When a two-dimensional crystal of brucite H₂MgO₂ (1 layer) is calculated with TPSS, the valence band maximum below the vacuum level is 4.51 eV. When a two-dimensional crystal of Pt1 S4 Sn1 [P2/m] (1 layer) is calculated with vdW-DF-cx, the valence band maximum below the vacuum level is 6.16 eV. We ran HSEsol on the (010) surface of Hf1 O4 Ti1 [P2₁/m] (7.7 Å film) and found that its valence band maximum below the vacuum level is 8.59 eV. As measured, SnO (P4/nmm) has an ionisation energy of 4.65 eV (film, p-type, measured in air, photoelectron spectroscopy in air). When a two-dimensional crystal of romarchite (SnO) (2 layers) is calculated with rev-vdW-DF2, the valence band maximum below the vacuum level is 4.77 eV. We ran DFT (LDA) on the (11-20) surface of N2 Sr1 Zn2 [P-3m1] (3.6 Å film) and found that its valence band maximum below the vacuum level is 3.46 eV. We ran HSE06@PBE on the (0001) surface of Al2 O3 [P3₁21] (11.0 Å film) and found that its valence band maximum below the vacuum level is 8.36 eV. We ran DFT (LDA) on the (11-20) surface of As1 Ga1 P1 Tl1 [R3m] (6.2 Å film) and found that its valence band maximum below the vacuum level is 5.18 eV. When a two-dimensional crystal of O1 Sb2 Te2 [C2/m] (2 layers) is calculated with PBE+D3, the valence band maximum below the vacuum level is 4.14 eV. We ran DFT-PBEsol on the (010) surface of GeSiO4 [P21/c] (4.4 Å film) and found that its valence band maximum below the vacuum level is 8.67 eV. When the (001) surface of cristobalite-type GeO₂ [P4₁2₁2] (10.8 Å film) is calculated with HSE06@PBE, the valence band maximum below the vacuum level is 9.40 eV. As measured, MgO (Fm-3m) has an ionisation energy of 6.7 eV (MIES). We ran SCAN on the (001) surface of MgO [Fm-3m] (8.5 Å film) and found that its valence band maximum below the vacuum level is 5.47 eV. When the (110) surface of chalcopyrite-type ZnSnSb₂ (4.5 Å film) is calculated with DFT-r2SCAN, the valence band maximum below the vacuum level is 4.98 eV. We ran DFT-PBE on the (100) surface of Ga3PAs2 [Imm2] (6.0 Å film) and found that its valence band maximum below the vacuum level is 5.13 eV. When the (100) surface of B2 Mg1 O6 Sr2 [C2/m] (4.0 Å film) is calculated with DFT-PBEsol, the valence band maximum below the vacuum level is 4.13 eV. When the (11-20) surface of PbSiC2 [P3m1] (5.1 Å film) is calculated with DFT (LDA), the valence band maximum below the vacuum level is 4.89 eV. We ran RPBE+D3(BJ) on the (11-20) surface of HgZnTe2 [P3m1] (4.4 Å film) and found that its valence band maximum below the vacuum level is 5.32 eV.